Simulation summary

crystal; system; method; remark; O 1s core-level binding energy (CLBE, from the surface's pre-adsorption vacuum level, aligned to one measured peak) [eV]; O 1s chemical shift referenced to the substrate's own O 1s line [eV]
α-cristobalite SiO2(101) surface with 4.9 single silanol groups per nm²; "surface O atom (bonded to Si, and to Mn of the adsorbate; 0.3 Å below the adsorbate-free surface's top heavy atom) beside the adsorbed product of the step O-Mn(EtCp)* + H2S → O-Mn(SH)* + EtCpH (earlier: Mn(EtCp)2 binds at O-H and loses EtCp as EtCpH), surface coverage 0.61 nm⁻²"; HSE06 ΔSCF on r²SCAN+rVV10 geometries; "its lab check passed, but had no case like this; the product may have lower forms"; 535.93; -2.02